Eu2Os2B2C (C2/m, no. 12) | r²SCAN | volume per atom 16.6 Å3/atom
VTc2Si (Fm-3m, no. 225) | r²SCAN | formation energy from the elements -0.59 eV atom⁻¹
ordered ZnTe0.8S0.2 (Imm2, no. 44), temperature: 300 | HSE06 | largest principal value of the lattice thermal conductivity tensor at 300 K (HSE06, phonon BTE) 8.58 W/(m·K) | κ_L,avg (300 K, isotopically pure, BTE, HSE06) 8.07 W/(m·K) | relative weight of the four-phonon channel in the scattering of phonons that carry heat, from HSE06-based Boltzmann transport at 300 K 14.2 % | κ-weighted median phonon MFP (HSE06, BTE, 300 K) 167.3 nm | aa component of the lattice thermal conductivity tensor at 300 K (phonon Boltzmann equation, DFT-HSE06) 8.58 W/(m·K) | lattice thermal conductivity along the b axis at 300 K from the Boltzmann transport equation with HSE06 7.08 W/(m·K)
Sc3AuO(101) surface (Imma, no. 74) | r2SCAN+rVV10 | surface energy per unit area 1.79 J/m2
MgZn2S3 (Cmc21, no. 36), bands: hse06, direction: fastest, kelvin: 300, field: 100, length: 50, mass: 0.23, screening: 0.089 | ensemble Monte Carlo (on r2SCAN's valleys corrected by HSE06, with an input set by hand) (remark: with an input chosen by hand) | electron peak velocity v_peak 1.70 10⁷ cm/s | applied field needed to bring electrons to 90% of their highest drift velocity 94 kV/cm | field E_peak of maximum electron drift velocity 120 kV/cm | percentage fall in electron velocity from its maximum on doubling the field 37 % | electron drift velocity under an applied field of 100 kV/cm 1.59 10⁷ cm/s | average electron energy at 100 kV/cm 0.169 eV
Y5Co2Au (I4/mcm, no. 140) | r²SCAN | formation energy from the elements -0.29 eV atom⁻¹
Y3AlO6 (Pnnm) | r²SCAN | incompressibility 185 GPa
SrMg14ZnO16 (I4/mmm, no. 139) | r²SCAN | a-axis lattice thermal conductivity at 300 K (r2SCAN, phonon BTE) 9.58 W/(m·K) | κ_lat,b (300 K, BTE, r2SCAN) 9.58 W/(m·K) | r2SCAN BTE lattice thermal conductivity along c at 300 K 9.79 W/(m·K) | phonon mean-free-path at a normalised accumulated thermal conductivity of 0.5 at 300 K (Peierls–Boltzmann equation, r²SCAN) 65.5 nm | κ_L (avg., isotopically pure, 300 K, r2SCAN-BTE) 9.82 W/(m·K) | 4-phonon to total scattering rate ratio for heat-carrying modes (phonon BTE, r2SCAN, 300 K) 7.3 %
ordered Mg0.8Zn0.2Se (I-4, no. 82) | HSE06 | theoretical bandgap energy 3.42 eV
Mn3Co4Si (R-3m, no. 166) | r²SCAN | incompressibility 221 GPa
BeInAlTe4 (I-4) | DD-r2SCANH with spin-orbit coupling | E_g^dir − E_g (DD-r2SCANH) 0.14 eV
Gd4Au2O9 (Pbcn, no. 60) | Slack's formula on r2SCAN+U's elastic constants | lattice thermal conductivity at 300 K from the Slack model 1.58 W/(m·K)